First-principles data

According to vdW-DF-cx, a neutral Cs-on-Au antisite in CsAuTe (space group Pmma) (24-atom cell, from the pure elements) (remark: doubtful: it includes the strain energy of another functional's geometry) has an energy of formation of -1.2 eV. According to DFT (r2SCAN), neutral Ta on the W site (TaW) (6-fold site) in TaW₂MoAs₆ (space group Cm) (30-atom cell, from the pure elements) has an energy of formation of -0.6 eV. According to MACE-MPA-0 (machine-learned potential), a neutral Pt monovacancy (VPt) in FeCo₃Pt₄ (space group I4/mmm) (32-atom cell, from the pure elements) has an energy of formation of 2.0 eV. According to r²SCAN+rVV10, a neutral S-on-Te antisite (site 1 of 4) in Pb5SnS2Te4 (space group Pm) (24-atom cell, from the pure elements) has an energy of formation of -0.3 eV. According to DFT (LDA), neutral Y on the In site (YIn) in Y₃PtAu₂In₃ (space group P31m) (27-atom cell, from the pure elements) (remark: doubtful: it includes the strain energy of another functional's geometry) has an energy of formation of 0.2 eV. According to r²SCAN+rVV10, neutral Co on the S site (CoS) in Ti₃CoS₆ (space group R-3) (30-atom cell, from the pure elements) (remark: doubtful: it includes the strain energy of another functional's geometry) has an energy of formation of 2.7 eV. At the MACE-MPA-0 (machine-learned potential) level, neutral Al on the P site (AlP) (site 2 of 2) in GaAl₅N₄P₂ (space group Cm) (24-atom cell, from the pure elements) shows an energy of formation of 3.5 eV. At the DFT (r2SCAN) level, a neutral Al monovacancy (VAl) (site 7 of 7) in Al₇P₆As (space group R3m) (56-atom cell, from the pure elements) shows an energy of formation of 5.2 eV.